Simulation summary

## amorphous SiO₂ surface at a coverage of 4.1 OH per nm², adsorbed product of the step O-SiH2I* + H2O → O-SiH2(OH)* + HI (earlier: SiH2I2 binds at O-H and loses I as HI), adsorbate coverage of 0.69 per nm²
r2SCAN on r2SCAN+rVV10 geometries results
remark: one small patch, and a learned potential made the glass; the surface is metastable, as it has a lower form; the product may have lower forms
shift of the vacuum level by the adsorbate (relative to the adsorbate-free surface): -0.10 eV

## hydroxylated α-Al₂O₃ (0001) facet with bridge-bonded OH at a surface concentration of 15.3/nm², adsorbed product of the step O-H* + WF6 → O-WF5* + HF, adsorbate coverage of 0.73 per nm²
r2SCAN on r2SCAN+rVV10 geometries results
remark: the product may have lower forms
shift of the vacuum level by the adsorbate (relative to the adsorbate-free surface): 1.42 eV